- Rb2TlMgF6 (Fm-3m): r2SCAN+U magnetization M 0.00 μB/atom